At the LDA on r2SCAN+rVV10 geometries level, a free-standing (-111) slab of monoclinic (P21/c) ZrO2 with 6 cation layers (bare, doped with 2 Sc for Zr and 1 O vacancy per 44 Å² cell, dopants in the middle layers) (remark: not checked against measurements) shows a Sc substitution energy, bixbyite-structure Sc2O3 consumed and monoclinic ZrO2 produced of 0.802 eV per Sc and a doping-induced change in vacuum-level offset (absolute value) of 0.11 eV.